First-principles data

Task: estimate the r2SCAN+rVV10 result for Ba3Se4I2 (C2/c).
Answer: formation enthalpy -1.80 eV per atom

Task: estimate the hybrid DFT (HSE06) result for CsAgF3 perovskite (I4/mcm).
Answer: formation enthalpy -1.91 eV per atom

Task: estimate the DFT (PBEsol) result for BaAgP (No. 187).
Answer: formation enthalpy -0.77 eV per atom

Q: What does r2SCAN+rVV10 give for Cu₂SiS₃ (No. 44)?
A: The formation enthalpy is -0.54 eV per atom.

Q: What does r2SCAN+rVV10 give for Rb2Tl8S5 (P1)?
A: The formation enthalpy is -0.58 eV per atom.

Q: What does r2SCAN+rVV10 give for Rb₂CuTaS₄ (No. 70)?
A: The formation enthalpy is -1.26 eV per atom.

Q: What does DFT (r2SCAN) give for V₂NiB₂ (No. 71)?
A: The formation enthalpy is -0.67 eV per atom.

Q: What does DFT (r2SCAN) give for Nb4Ni2N (Fd-3m)?
A: The formation enthalpy is -0.65 eV per atom.